Computed values

Task: estimate the PBEsol on rescaled r2SCAN geometries result for cleavage along a (100) plane doped with Sn at Cu sites in Cu (space group Fm-3m) (1 Sn per 4 primitive in-plane unit cells (planar density 3.92 × 10¹⁴ cm⁻²), electrically neutral cell, fracture plane between layers initially 1.79 Å apart) (remark: not checked against measurements).
Answer: relaxed work of separation (both faces together) 2.74 J/m²

Q: What does r2SCAN give for InAs (F-43m) with 6.25% of the As atoms replaced by S (1.1×10²¹ cm⁻³) (periodically repeated neutral impurity, at the pure host's r2SCAN+rVV10 lattice constants, SOC not included) (remark: not checked against measurements)?
A: The shift of the valence band edge on doping (aligned at the host's cores) is -0.133 eV, the spectral weight kept by the valence band edge is 95 %, the share of the valence band edge on S is 2.3 %, the shift of the conduction band edge on doping (aligned at the host's cores) is -0.180 eV, the spectral weight kept by the conduction band edge is 98 % and the share of the conduction band edge on S is 2.5 %.

Task: estimate the r2SCAN-D4//PBE0-D3(BJ) result for the gas-phase reaction Ge2H6 + HF → GeH3F + GeH4 (remark: not checked against measurements).
Answer: reaction enthalpy at 298 K -25.3 kJ/mol

Task: estimate the r2SCAN+rVV10 result for the etch step (*NH)2(*O)SiF + HF(g) → (*NH)2SiF2 + *OH (HF breaking the Si-O back bond) on amorphous Si₂N₂O with 1.7 × 10¹⁴ NH₂/cm², 3.4 × 10¹⁴ OH/cm² and 3.4 × 10¹⁴ NH/cm² (on the Si atom starting with Si–F (1.59 Å), Si–O (1.64 Å) and Si–N (1.69, 1.71 Å) bonds, rupture of the 1.64 Å bond, 1.18 nm² per cell) (remark: this method missed its lab check on barriers; its edge-sharing tetrahedra may be unusually reactive; one patch of a glass that a learned potential made; one site of one small amorphous model; the surface is metastable, as it has a lower form).
Answer: activation barrier (from the adsorbed state) 1.33 eV, transition-state energy (relative to the separated reactants) 0.85 eV and reverse barrier 1.61 eV